DFT results

monoclinic hafnium(IV) oxide (P2$_{1}$/c, No. 14), Nb–Y complex (NbHf–YHf), charge -1, spin 1/2, about C1 symmetry, nucleus: Nb with 7 O at 2.00 to 2.26 Å, part of the defect and with the most spin; DD-PBE0 on HSE06 geometries (remark: transition-metal guests' couplings missed their lab check; the orbital term is left out, and may be large); axial part (A∥ − A$_{iso}$)/2 of the niobium-93 hyperfine tensor: -96.8 MHz